First-principles data

The complex formed by chlorine substituting for carbon and vanadium substituting for silicon in 4H-CSi (4H polytype, charge 0, spin 1, on the quasi-cubic site of C and the quasi-cubic site of Si, about Cs symmetry, nucleus: V with 4 C at 1.98 to 2.46 Å and 1 Cl at 2.35 Å, part of the defect and with the most spin) was studied in DD-PBE0 on HSE06 geometries (remark: transition-metal guests' couplings missed their lab check; the orbital term is left out, and may be large), where its isotropic ⁵¹V hyperfine coupling a equals -99.4 MHz and its axial ⁵¹V hyperfine coupling b (A∥ = a + 2b) equals 39.9 MHz. Within DFT-r2SCAN, an In atom (neighbours O at 2.03, 2.04, 2.17, 2.22, 2.33 and 2.48 Å; nearest metal In at 3.07 Å; 4.85 Å from the defect) at an O vacancy holding one H (charge 0; as H on metal; the missing O was bonded to 2 In, 1 Ga and 1 Zn; nearest metals Zn at 1.9 Å, Ga at 2.0 Å, In at 2.5 Å, In at 3.0 Å and In at 3.6 Å) in amorphous In-Ga-Zn oxide (In:Ga:Zn = 3:2:1) (remark: a learned potential made the glass; it may ionize in a larger cell; this form is never the stable one in HSE06) is found to have a net s spin on the atom (in its PAW sphere) of 0.007 electrons, a net p spin on the atom (in its PAW sphere) of 0.001 electrons and a net d spin on the atom (in its PAW sphere) of 0.000 electrons. Within RPBE//rev-vdW-DF2, SiOC(CH3)(CHC(CH3)(O))* → acac* + Si* on the Rh(100) surface (acac: acetylacetonate) (remark: the barrier may be too low, as DFT didn't follow the whole path) is found to have an activation barrier from the adsorbed reactant of 0.65 eV. Within DD-PBE0 on HSE06 geometries, Ga on Hf's site next to Ti on Hf's site in HfZrO4 in Pc (polar orthorhombic phase, Hf and Zr in alternate (001) planes, charge 0, spin 1/2, about C1 symmetry, nucleus: Zr with 7 O at 2.03 to 2.29 Å, 3.53 Å from the atom with the most spin) (remark: hardly checked against measurements for such a metal; a lower, rearranged state exists; the isotropic part lacks core polarization) is found to have an axial ⁹¹Zr hyperfine coupling b (A∥ = a + 2b) of -0.50 MHz. Within PBEsol on r2SCAN geometries, the recoil ejection of GeF from the surface of initially clean asymmetric-dimer Ge(100)-p(2×2) with F added to a coverage of 6.3 × 10¹⁴ atoms/cm² (whole GeF group kicked along the outward surface normal, 3 Ge–Ge bonds to the surface, group's Ge atom 1.64 Å below the topmost atom, 1.28 nm² cell, 0 K) (remark: the same calculation in r2SCAN missed its lab check on differences between elements' cohesive energies) is found to have a frozen-atom removal energy (to take neutral GeF far away with every atom frozen) of 4.59 eV. A Zn atom (bonded to 4 O; 3.67 Å from the defect) at an O vacancy (charge +2; the missing O was bonded to 1 In, 1 Ga and 2 Zn; nearest metals Ga at 2.1 Å, Zn at 2.4 Å, In at 2.6 Å, Zn at 2.8 Å and In at 3.1 Å) in amorphous In-Ga-Zn oxide (In:Ga:Zn = 2:1:2) was studied in HSE06 on r2SCAN geometries (remark: such values missed their lab check; a learned potential made the glass; includes a lasting rearrangement of the glass), where its quadrupole coupling C_Q of ⁶⁷Zn equals 24.2 MHz. the reaction SiH2I2* → SiH2I* + I* on Si-terminated NiSi2(111) precovered with 6.1 I per nm² (1.15 nm² surface supercell) was studied in rev-vdW-DF2 (remark: not checked against measurements), where its reaction energy (each species adsorbed separately) equals 0.03 eV. the (CH3)2NNH2* → N(CH3)2* + NH2* step on acac-precovered Ru(0001) (2.5 acac nm⁻²) (1.59 nm² cell, acac: acetylacetonate) was studied in r2SCAN+rVV10//rev-vdW-DF2 (remark: the same calculation in rev-vdW-DF2 missed its lab check on clean surfaces' barriers; the clean surface's cell may differ in width), where its energy of the transition state less that on the clean surface, both relative to the gas equals 0.94 eV. Within RPBE//rev-vdW-DF2, (CH3)2NNH2* → CH3N(CH2)NH2* + H* over Mo(110) carrying 1.1 PhMe/nm² (1.75 nm² surface supercell) (remark: the clean surface's cell may differ in width) is found to have an energy of the transition state less that on the clean surface, both relative to the gas of 0.25 eV. Within HSE06-D3(BJ)//r2SCAN+rVV10 with a CCSD(T) cluster correction, the etch step (*Ge)2(*SiH)Ge• + HCl(g) → (*Ge)2(*SiH)GeCl + H(g) (the dangling bond taking Cl from HCl) on Si0.5Ge0.5(100)-(2×1), with one H on each dimer atom (1.22 nm² cell) (remark: not checked against measurements; one random arrangement of the alloy) is found to have an adsorption energy before reaction (negative if bound) of -0.18 eV, a reaction energy (from the separated reactants to the separated products) of 0.81 eV, a reaction energy (from the separated reactants to the adsorbed products, before desorption) of 0.83 eV and a desorption energy of the gaseous product of -0.02 eV. the transition state of the gas-phase abstraction Sc(Me-amd)Cp2 + OH → Sc(CH3NC(CH2)NCH3)Cp2 + H2O (doublet path; Me-amd: N,N'-dimethylacetamidinate) was studied in ωB97X-D3(BJ), where its magnitude of the imaginary frequency equals 979 cm-1, its C-O distance (additional bond between the two reactants) equals 2.53 Å, its C-O Mayer bond order (additional bond between the two reactants) equals 0.12, its total Hirshfeld charge on the first reactant's atoms equals 0.08 e and its net spin population on the first reactant's atoms equals 0.35. An O atom (bonded to 1 In, 1 Ga and 1 Zn; 2.74 Å from the defect) at an O vacancy with one H 2.2 Å away (charge -1; as H on metal; the missing O was bonded to 2 Ga and 1 Zn; the metals nearest to the vacant site are Ga at 1.6 Å, Ga at 1.6 Å, Zn at 2.1 Å, Ga at 3.2 Å and Zn at 3.4 Å) in a-InGaZnO4 (cooling rate 3 K/ps) was studied in LAK on r2SCAN geometries (remark: such values missed their lab check; a learned potential made the glass; metals trap two of the electrons, and in HSE06 such forms are almost never as stable as charge +1), where its quadrupole coupling C_Q of ¹⁷O equals -4.45 MHz.